formula, symmetry, case, method, remark, binding energy of the solute–vacancy pair (positive values mean binding) [eV]
HfN, Fm-3m, "Mo migration by the vacancy mechanism, on Hf's site, paired with a vacancy of Hf", RPBE on r2SCAN geometries, not checked against measurements, 0.13
nickel monoaluminide, "Pm-3m, #221", "Pd diffusion via vacancies, replacing aluminum, with an aluminum-site vacancy as its partner", RPBE on r2SCAN geometries, not checked against measurements, 0.29
WSi2, I4/mmm, "Cu migration by the vacancy mechanism, on Si's site, paired with a vacancy of Si", RPBE on r2SCAN geometries, not checked against measurements; may not be converged with the cell's size, -0.41
ruthenium aluminide, "Pm-3m, #221", "Au diffusion via vacancies, replacing ruthenium, with a ruthenium-site vacancy as its partner", optB86b-vdW on r2SCAN geometries, not checked against measurements, 0.18
copper dialuminide, "I4/mcm, #140", "Ru diffusion via vacancies, replacing aluminum, with an aluminum-site vacancy as its partner", PBEsol on r2SCAN geometries, not checked against measurements; a lower resting form in this method isn't counted, 0.17
zirconium mononitride, "Fm-3m, #225", "Ru diffusion via vacancies, replacing nitrogen, with a nitrogen-site vacancy as its partner", RPBE on r2SCAN geometries, not checked against measurements, 0.01
dititanium nitride, "P42/mnm, #136", "Co diffusion via vacancies, replacing titanium, with a titanium-site vacancy as its partner", r2SCAN, not checked against measurements, 0.48